DFT results

crystal  symmetry  case  functional  remark  result
IrRu7  Fm-3m  sheared by +2.25% between the [110] and [001] axes  LAK  -  density of electronic states g(E) within roughly 0.2 eV on either side of the Fermi level 0.965 states/eV per atom
NaSrSnBiO6  F-43m  -  DFT-PBEsol  doubtful  density of electronic states g(E) within roughly 0.2 eV on either side of the Fermi level 0.271 states/eV per atom
Cu4LiAl  C2/m  -  PBEsol+D3(BJ)  -  density of electronic states g(E) within roughly 0.2 eV on either side of the Fermi level 0.295 states/eV per atom
Ca2PdCuP2  P-6m2  biaxial ε_∥ = +1%, (0001) plane  DFT-r2SCAN  -  density of electronic states g(E) within roughly 0.2 eV on either side of the Fermi level 0.238 states/eV per atom; strain energy 2.744 meV/atom; average of the two in-plane principal stresses (tension taken as positive) 2.353 GPa
HfNbSnS6  R3  -  DFT (LDA)  -  density of electronic states g(E) within roughly 0.2 eV on either side of the Fermi level 0.242 states/eV per atom
Sr2CaRuO6  I4/m  -1.6% biaxial strain in the (001) plane  DFT (LDA)  -  density of electronic states g(E) within roughly 0.2 eV on either side of the Fermi level 0.458 states/eV per atom; spin polarisation of the electronic states near the Fermi level 50.60 %; max. atomic spin moment m_s 0.874 Bohr magnetons; strain energy 4.628 meV/atom; average of the two in-plane principal stresses (tension taken as positive) -3.861 GPa
Rh7In  Fm-3m  -  DFT-r2SCAN  -  density of electronic states g(E) within roughly 0.2 eV on either side of the Fermi level 1.015 states/eV per atom
C15 UIr2  -  -  DFT-r2SCAN  -  density of electronic states g(E) within roughly 0.2 eV on either side of the Fermi level 1.303 states/eV per atom; spin polarisation of the electronic states near the Fermi level 27.73 %; max. atomic spin moment m_s 2.171 Bohr magnetons